First-principles data

When Nb3CrMn2AlSi2 (Amm2) is calculated with r²SCAN, the net magnetic moment is 0.88 μB per atom.
We ran r²SCAN+rVV10 on Mo$_{2}$PN$_{4}$ (No. 227) and found that its net magnetic moment is 0.00 μB per atom.
When FeAlSi$_{2}$ (No. 63) is calculated with r²SCAN, the net magnetic moment is 0.00 μB per atom.
When Ni$_{3}$ZrO$_{5}$ (No. 63) is calculated with r²SCAN+U, the net magnetic moment is 0.00 μB per atom.
We ran r²SCAN+U on VAs$_{2}$O$_{6}$ (No. 1) and found that its net magnetic moment is 0.19 μB per atom.
When Li$_{2}$O (No. 147) is calculated with r²SCAN, the net magnetic moment is 0.00 μB per atom.
We ran r²SCAN+rVV10 on BiMg$_{2}$Se$_{3}$F (No. 148) and found that its net magnetic moment is 0.00 μB per atom.
Measurements on NiFe2O4 (spinel, Fd-3m) find a saturation moment per atom of 0.329 μB (low temperature). We ran r²SCAN+U on NiFe$_{2}$O$_{4}$ (No. 46) and found that its net magnetic moment is 0.00 μB per atom.